Computed values

freestanding (101)-oriented tetragonal HfO2 (P42/nmc) thin film with a thickness of 6 cation layers, indexed with a = 3.6 Å, b = 3.6 Å, c = 5.2 Å, (1×2) surface cell, unpassivated; r²SCAN+rVV10 (remark: not checked against measurements; it may have no barrier to the lower form; only metastable); mean interplanar spacing of cation planes 1 and 2 over both film surfaces, indexed from each surface inwards: 2.890 angstrom; mean interplanar spacing of cation planes 2 and 3 over both film surfaces, indexed from each surface inwards: 2.929 angstrom; mean interplanar spacing of cation planes 3 and 4 over both film surfaces, indexed from each surface inwards: 2.926 angstrom
unsupported (100) nanosheet comprising 3 cationic layers of m-ZrO2 (P21/c), pristine surface; r²SCAN+rVV10 (remark: not checked against measurements); interplanar spacing of cation planes 1 and 2, indexed from the surface with the higher vacuum energy level: 2.245 angstrom; interplanar spacing of cation planes 2 and 3, indexed from the surface with the higher vacuum energy level: 2.700 angstrom
a free-standing (101) film of 8 cation layers cut from polar orthorhombic (Pca21) Hf0.5Zr0.5O2, polar axis c, Hf and Zr in alternate planes, at -3% biaxial strain, bare, faces named by its polarization as cut; r²SCAN+rVV10 (remark: not checked against measurements; the film left that phase as it relaxed, and what it became depends on the search); d_1,2 (cation layers numbered from the P+ surface): 1.729 angstrom; d_2,3 (cation layers numbered from the P+ surface): 2.014 angstrom; d_3,4 (cation layers numbered from the P+ surface): 2.018 angstrom; d_4,5 (cation layers numbered from the P+ surface): 1.964 angstrom; d_5,6 (cation layers numbered from the P+ surface): 2.036 angstrom; d_6,7 (cation layers numbered from the P+ surface): 2.004 angstrom